Calculated properties

GGA-PBEsol predicts that Pb2SnZnSe4 (Pm) has a formation energy of -0.41 eV/atom.
r²SCAN predicts that Hg2Cu2S3Te (No. 8) has a formation energy of -0.17 eV/atom.
rev-vdW-DF2 gives GeP2O6F2 (No. 147) a formation energy of -2.26 eV/atom.
MACE-MPA-0 (machine-learned potential) gives Y2Ag2ZrTiS8 (No. 12) a formation energy of -1.37 eV/atom.
r²SCAN predicts that Ge3SiC (No. 8) has a formation energy of 0.35 eV/atom.
HSE predicts that Li4Sn2S5O (No. 8) has a formation energy of -1.07 eV/atom.
MACE-MPA-0 (machine-learned potential) gives AlGa3Te6 (No. 148) a formation energy of -0.21 eV/atom.
r²SCAN+D3(BJ) predicts that Na2Se5 (No. 12) has a formation energy of -0.57 eV/atom.
optPBE-vdW gives Ti5Se3S (No. 8) a formation energy of -1.14 eV/atom.
MACE-MPA-0 (machine-learned potential) predicts that In2SnSe (No. 38) has a formation energy of -0.19 eV/atom.
GGA-PBEsol predicts that Ca2Fe2Ge2C (No. 12) has a formation energy of -0.44 eV/atom.
r²SCAN+D3(BJ) gives Ti2ReSSe5 (Cm) a formation energy of -0.92 eV/atom.
GGA-PBEsol predicts that Pd5PbAs (No. 123) has a formation energy of -0.35 eV/atom.
PET-MAD-S 1.6 (machine-learned potential) predicts that Sn3TiTeSe7 (No. 8) (remark: doubtful: it includes the strain energy of another functional's geometry) has a formation energy of -0.56 eV/atom.
SCAN+rVV10 gives C26H20N2O4Se4 (No. 15) a formation energy of -0.12 eV/atom.
r²SCAN gives PtCu3Al4 (No. 229) a formation energy of -0.43 eV/atom.
r²SCAN+rVV10+SOC gives AgZnIn2 (No. 166) a formation energy of 0.05 eV/atom.
SevenNet-0 (machine-learned potential) predicts that Mn2RhN (No. 187) has a formation energy of -0.20 eV/atom.
PET-MAD-S 1.6 (machine-learned potential) predicts that AsS2 (No. 205) (remark: doubtful: it includes the strain energy of another functional's geometry) has a formation energy of 0.25 eV/atom.
HSE predicts that WMo3S7Te (No. 6) (remark: doubtful: it includes the strain energy of another functional's geometry) has a formation energy of -0.81 eV/atom.
LAK gives KBaAs (F-43m) a formation energy of -0.92 eV/atom.
r²SCAN predicts that NbMoGa6 (P4/mmm) has a formation energy of -0.22 eV/atom.
SevenNet-l3i5 (machine-learned potential) predicts that Sr4Sc2C (I41/amd) has a formation energy of 0.43 eV/atom.
PET-OMat-S+D3(BJ) (machine-learned potential) gives Lu2In2SeS5 (No. 8) a formation energy of -1.35 eV/atom.
rev-vdW-DF2 gives NTe (Cmcm) (remark: doubtful: two programs disagree under rev-vdW-DF2) a formation energy of 0.81 eV/atom.
DFT-LDA gives Ca2Pt2Al (No. 71) (remark: doubtful: it includes the strain energy of another functional's geometry) a formation energy of -1.00 eV/atom.
r²SCAN predicts that TiVO4 (No. 12) has a formation energy of -3.01 eV/atom.
WC predicts that CsPdBr3 (No. 194) (remark: doubtful: it includes the strain energy of another functional's geometry) has a formation energy of -1.14 eV/atom.
AM05 gives NaMgScI6 (No. 149) (remark: doubtful: it includes the strain energy of another functional's geometry) a formation energy of -1.39 eV/atom.
r²SCAN+rVV10 predicts that Ta2Sn3SSe9 (No. 156) has a formation energy of -0.60 eV/atom.
MACE-MPA-0 (machine-learned potential) gives V4Nb (No. 166) a formation energy of 0.04 eV/atom.
r²SCAN gives SnPb2O4 (Pmc21) a formation energy of -1.23 eV/atom.